{"formula": "α-Al2O3", "sg": "R-3c", "case": "antimony replacing aluminum (SbAl), charge -1, spin 1/2, about C3 symmetry, nucleus: Al with 6 O at 1.85 to 2.00 Å, 4.63 Å from the atom with the most spin, mean of 3 alike", "xc": "r²SCAN on HSE06 geometries", "remark": "the isotropic part lacks core polarization", "isotropic ²⁷Al HFCC [MHz]": 6.10, "axial part b of the aluminum-27 hyperfine interaction (A∥ = A_iso + 2b) [MHz]": 0.56}
{"formula": "AlN", "case": "vacancy on the nitrogen sublattice complexed with a vacancy on the aluminum sublattice (VN–VAl), charge +1, spin 1/2, about C1 symmetry, nucleus: Al with 4 N at 1.87 to 1.90 Å, 1.87 Å from the atom with the most spin", "xc": "PBEsol on HSE06 geometries", "remark": "the isotropic part lacks core polarization", "isotropic ²⁷Al HFCC [MHz]": -21.0, "axial part b of the aluminum-27 hyperfine interaction (A∥ = A_iso + 2b) [MHz]": 0.72}